Calculated properties

| compound | space group | system | theory | remark | direct MPE electron capture cross section at 300 K (initial charge -2) [cm²] |
|---|---|---|---|---|---|
| monoclinic HfO2 | P21/c | Si on Hf's site next to a vacancy of O, on the O site with 3 Hf neighbours at a mean 2.08 Å, net spin 0 μB at charge -2 and 1 μB at charge -3, in a metastable form at charge -3 | DD-r2SCAN + one-dimensional multiphonon theory with HSE06 coupling | a lower electronic state was found; it has rearranged away from the named sites; one charge is never the lowest (negative U); such values missed their lab check badly, and real capture can be far faster | 2.4e-18 |